Calculated properties

At the DFT-HSE06 level, the vacancy-Be pair (VGa–BeGa) in α-gallium nitride (charge -1, spin 3/2, about C1 symmetry, nucleus: Be with 4 N at 1.76 to 1.82 Å, part of the defect, 1.76 Å from the atom with the most spin) shows a ⁹Be hyperfine tensor principal value of least absolute size of 0.69 MHz, a principal ⁹Be hyperfine coupling of middle magnitude of 1.70 MHz and a principal hyperfine value of Be-9, largest in magnitude of 2.02 MHz.